DFT results

* cobalt metal (Co) (No. 225), O_i, 108-atom host supercell: r²SCAN (remark: not checked against measurements; r2SCAN overstates cobalt's moment) stabilization energy relative to O sitting off-center in the Co vacancy (positive if more stable, any replaced atom going to the bulk) 0.71 eV
* copper dialuminide (CuAl2) (No. 140), F_i, theta phase, supercell of 96 atoms when defect-free: r²SCAN (remark: not checked against measurements) site preference energy (by which it's more stable than F off-centre on a vacant Al site, in the Al-rich limit) 0.65 eV, site preference energy (by which it's more stable than F off-centre on a vacant Cu site, in the Al-rich limit) 0.92 eV
* Al (Fm-3m), F off-centre on a vacant Al site, 108-site supercell: r²SCAN (remark: not checked against measurements) site preference energy over interstitial F (positive when the interstitial is less stable, any replaced atom going to the bulk) 0.28 eV
* copper (Cu) (No. 225), S_Cu, 108-atom host supercell: r²SCAN (remark: not checked against measurements) site preference energy over interstitial S (positive when the interstitial is less stable, any replaced atom going to the bulk) 2.01 eV
* RuAl (Pm-3m), interstitial O, CsCl type structure, 108-site supercell: r²SCAN (remark: not checked against measurements) site preference energy (by which it's more stable than O off-centre on a vacant Al site, in the Ru-rich limit) 2.00 eV, site preference energy (by which it's more stable than O off-centre on a vacant Ru site, in the Ru-rich limit) 1.06 eV